lanthanum yttrium oxide (LaYO₃) (space group P3m1), -1.2% biaxial strain in the (0001) plane by DFT-PBEsol -> cell volume per atom 14.5 A^3/atom
YAlS₃ (space group Pm3̄m), at 2.5 GPa by DFT (LDA) -> density of states N(E) averaged over approximately EF ± 0.2 eV 0.136 states/eV per atom